The (0 1 0) facet of NdSm2Ta3O12 in #13 was studied in HSE06, as a correction to r2SCAN (remark: 4f levels left out), where its electron affinity by HSE06 equals 2.76 eV and its ionisation energy by HSE06 equals 8.37 eV. Within HSE06, as a correction to r2SCAN, the (1 0 0) facet of LiBa2Mg2Al5N8 in #2 (remark: about 1.7 eV more on a face of like energy) is found to have an electron affinity by HSE06 of -0.96 eV and an ionisation energy by HSE06 at the most stable face of 2.64 eV. The (010) surface of Ba2SrIrO6 in C2/m was studied in HSE06, as a correction to r2SCAN (remark: about 1.9 eV less on a face of like energy), where its electron affinity by HSE06 equals 3.81 eV and its ionisation energy by HSE06 equals 5.72 eV. Within HSE06, as a correction to r2SCAN, the (0 0 1) facet of RbLiO in #11 is found to have an electron affinity by HSE06 of -0.68 eV and an ionisation energy by HSE06 at the most stable face of 2.47 eV. Within HSE06, as a correction to r2SCAN, the (10-10) facet of aluminum nitride (AlN) is found to have an electron affinity by HSE06 of 1.04 eV and an ionisation energy by HSE06 at the most stable face of 6.66 eV. Experimentally, AlN (P63mc) has an electron affinity of 1.9 eV and an ionisation energy of 9.5 eV (air-exposed epitaxial film, unchanged after sputter and anneal, synchrotron ARUPS). Within HSE06, as a correction to r2SCAN, the (1 3 1) facet of LiSrAl2N3 in #12 (remark: about 0.5 eV less on a face of like energy) is found to have an electron affinity by HSE06 of -0.06 eV and an ionisation energy by HSE06 at the most stable face of 4.14 eV. Within HSE06, as a correction to r2SCAN, the (0 1 1) facet of Ba3PO2N2H in #62 (remark: about 0.4 eV less on a face of like energy) is found to have an electron affinity by HSE06 of -0.51 eV and an ionisation energy by HSE06 at the most stable face of 3.02 eV. The (0001) facet of GaAlO3 in #155 was studied in HSE06, as a correction to r2SCAN (remark: from the mean of two faces 0.3 eV apart), where its electron affinity by HSE06 equals 1.45 eV and its ionisation energy by HSE06 equals 7.51 eV. Within HSE06, as a correction to r2SCAN, the (001) surface of LuHfTaO6 in P21/c is found to have an electron affinity by HSE06 of 2.28 eV and an ionisation energy by HSE06 of 8.37 eV. Within HSE06, as a correction to r2SCAN, the (10-10) surface of LaO(NO3) in P-62c is found to have an electron affinity by HSE06 of 2.50 eV. Within HSE06, as a correction to r2SCAN, the (101) surface of SmPS4 in I41/acd (remark: 4f levels left out) is found to have an electron affinity by HSE06 of 3.34 eV. Within HSE06, as a correction to r2SCAN, the (011) surface of Sr2MoO5 in P1 (remark: a learned potential puts a cut that couldn't be used 0.11 J/m² lower) is found to have an electron affinity by HSE06 of 3.36 eV and an ionisation energy by HSE06 of 6.85 eV.